an isolated slab with 2 metal-atom layers built from bulk Fm-3m ZrO₂ in the (100) orientation (bare, held to its symmetry) was studied in PBEsol on r2SCAN+rVV10 geometries (remark: not checked against measurements; keeps its phase only while its symmetry is held), where its surface energy (mean of both faces) equals 2.7 J m-2, its ΔE_tot w.r.t. the bulk P21/c phase equals 2356.7 meV per cation and its absolute difference in E_vac between the top and bottom surfaces equals 0.00 eV.
Within r2SCAN+rVV10, a free-standing (010) film of 6 cation layers cut from polar orthorhombic (Pca21) HfO2 (polar axis c, with 2 × (O replaced by NH) on each face per 26 Å² cell) (remark: not checked against measurements) is found to have a surface energy (mean of both faces, relative to the crystal and free NH3 and H2O at 0 K) of 3.5 J m-2, a relative energy ΔE with the bulk m-phase (P21/c) and isolated NH₃ and H₂O at 0 K as reference states of 997.4 meV per cation, a parent bulk phase energy with the monoclinic (P21/c) bulk set to zero of 44.8 meV per cation and a reaction energy relative to the bare film per O replaced by NH, with NH₃ consumed and H₂O released (negative if favorable) of 0.944 eV.
a free-standing (001) film of 6 cation layers cut from polar orthorhombic (Pca21) Hf0.5Zr0.5O2 (polar axis c, Hf and Zr in alternate planes, with 3 H2O taken up on each face and 1 × (H⁺ taken off on the positive face and H⁺ added on the negative face) per 26 Å² cell) was studied in PBEsol on r2SCAN+rVV10 geometries (remark: not checked against measurements), where its surface energy (mean of both faces, relative to the crystal and free H2O at 0 K) equals -0.7 J m-2, its total energy referenced to the bulk monoclinic (P21/c) crystal and isolated H₂O molecules at T = 0 K equals -124.4 meV per cation and its parent bulk phase energy with the monoclinic (P21/c) bulk set to zero equals 55.8 meV per cation.